Task: estimate the r2SCAN meta-GGA result for an ordered alloy with N substituting for 1 of 16 Si atoms in Si (Fd-3m, #227) (neutral Si15N cell of symmetry R3m, in shear on (111) along [11-2], other stresses relaxed) (remark: the structure may change to another form before the highest stress; the cell distorts with no load, and only one orientation of that was followed).
Answer: ΔV/V$_{0}$ at shear strain γ = 37.6% -5.2 %

Task: estimate the HSE06 on r2SCAN geometries result for an O atom (bonded to 1 In and 2 Ga; 3.67 Å from the defect) at an O vacancy (charge +2; the missing O was bonded to 3 Ga; nearest metals Ga at 1.8 Å, Ga at 2.0 Å, Ga at 2.3 Å, Ga at 2.5 Å and Ga at 3.2 Å) in amorphous In-Ga mixed oxide with a molar In-to-Ga ratio of 1:5 (remark: such values missed their lab check; a learned potential made the glass; includes a lasting rearrangement of the glass).
Answer: electric quadrupole coupling constant C_Q of the O-17 nucleus 4.52 MHz